First-principles data

At the ωB97M-V/SMD//B3LYP-D4 with no outer waters level, C₂H₃N₃ in aqueous solution (singlet, protonated at ring N; ligand, in any protonation state: 1,2,4-triazole) shows a charge of the most negative donor atom in the intrinsic atomic orbital basis of -0.51 e and a partial charge on the most positive H atom from intrinsic atomic orbital analysis of 0.378 e.

According to ωB97M-V/SMD//B3LYP-D4 with no outer waters, aqueous C6H15NO3 (singlet, protonated at alcohol O ×3; ligand, in any protonation state: triethanolamine) has a charge of the most negative donor atom in the intrinsic atomic orbital basis of -0.67 e and a partial charge on the most positive H atom from intrinsic atomic orbital analysis of 0.411 e.

According to ωB97M-V/SMD//B3LYP-D4 with no outer waters, aqueous C7H6N2 (singlet, protonated at ring N; ligand, in any protonation state: benzimidazole) has a charge of the most negative donor atom in the intrinsic atomic orbital basis of -0.49 e and a partial charge on the most positive H atom from intrinsic atomic orbital analysis of 0.364 e.

According to ωB97M-V/SMD//B3LYP-D4 with no outer waters, C₄H₅NO₂ in aqueous solution (singlet, protonated at amide N; ligand, in any protonation state: succinimidate) has a charge of the most negative donor atom in the intrinsic atomic orbital basis of -0.59 e and a partial charge on the most positive H atom from intrinsic atomic orbital analysis of 0.362 e.

At the ωB97M-V/SMD//B3LYP-D4 with no outer waters level, C₇H₅O₂⁻(aq) (singlet; ligand, in any protonation state: benzoate) shows a charge of the most negative donor atom in the intrinsic atomic orbital basis of -0.78 e.

According to ωB97M-V/SMD//B3LYP-D4 with no outer waters, aqueous C2H4O7P2⁴⁻ (singlet, protonated at alcohol O; ligand, in any protonation state: 1-hydroxyethane-1,1-diphosphonate) has a charge of the most negative donor atom in the intrinsic atomic orbital basis of -1.23 e and a partial charge on the most positive H atom from intrinsic atomic orbital analysis of 0.375 e.

According to ωB97M-V/SMD//B3LYP-D4 with no outer waters, C₆H₈NO₆⁻(aq) (singlet, protonated at amine N and carboxyl O; ligand, in any protonation state: nitrilotriacetate) has a charge of the most negative donor atom in the intrinsic atomic orbital basis of -0.75 e and a partial charge on the most positive H atom from intrinsic atomic orbital analysis of 0.438 e.

According to ωB97M-V/SMD//B3LYP-D4 with no outer waters, aqueous C3H7NO2 (singlet, protonated at amine N; ligand, in any protonation state: L-alaninate) has a charge of the most negative donor atom in the intrinsic atomic orbital basis of -0.76 e and a partial charge on the most positive H atom from intrinsic atomic orbital analysis of 0.387 e.

According to ωB97M-V/SMD//B3LYP-D4 with no outer waters, C₃H₃NS in aqueous solution (singlet; ligand, in any protonation state: thiazole) has a charge of the most negative donor atom in the intrinsic atomic orbital basis of -0.42 e.

At the ωB97M-V/SMD//B3LYP-D4 with no outer waters level, C₄H₄NO₂⁻(aq) (singlet; ligand, in any protonation state: succinimidate) shows a charge of the most negative donor atom in the intrinsic atomic orbital basis of -0.70 e.

According to ωB97M-V/SMD//B3LYP-D4 with no outer waters, aqueous C6H21N4³⁺ (singlet, protonated at amine N ×3; ligand, in any protonation state: triethylenetetramine) has a charge of the most negative donor atom in the intrinsic atomic orbital basis of -0.54 e and a partial charge on the most positive H atom from intrinsic atomic orbital analysis of 0.400 e.

According to ωB97M-V/SMD//B3LYP-D4 with no outer waters, C₄H₅O₆⁻(aq) (singlet, protonated at alcohol O ×2 and carboxyl O; ligand, in any protonation state: L-tartrate) has a charge of the most negative donor atom in the intrinsic atomic orbital basis of -0.75 e and a partial charge on the most positive H atom from intrinsic atomic orbital analysis of 0.432 e.

At the ωB97M-V/SMD//B3LYP-D4 with no outer waters level, C₂H₄O₂S in aqueous solution (singlet, protonated at carboxyl O and thiol S; ligand, in any protonation state: thioglycolate) shows a charge of the most negative donor atom in the intrinsic atomic orbital basis of -0.59 e and a partial charge on the most positive H atom from intrinsic atomic orbital analysis of 0.431 e.

At the ωB97M-V/SMD//B3LYP-D4 with no outer waters level, H₂SO₄ in aqueous solution (singlet, protonated at sulfuryl O ×2; ligand, in any protonation state: sulfate) shows a charge of the most negative donor atom in the intrinsic atomic orbital basis of -0.96 e and a partial charge on the most positive H atom from intrinsic atomic orbital analysis of 0.455 e.

At the ωB97M-V/SMD//B3LYP-D4 with no outer waters level, C₅H₈NO₄⁻(aq) (singlet, protonated at amine N; ligand, in any protonation state: L-glutamate) shows a charge of the most negative donor atom in the intrinsic atomic orbital basis of -0.76 e and a partial charge on the most positive H atom from intrinsic atomic orbital analysis of 0.368 e.

According to ωB97M-V/SMD//B3LYP-D4 with no outer waters, the water-solvated dianion C₄H₅NO₄²⁻ (singlet; ligand, in any protonation state: L-aspartate) has a charge of the most negative donor atom in the intrinsic atomic orbital basis of -0.79 e and a partial charge on the most positive H atom from intrinsic atomic orbital analysis of 0.290 e.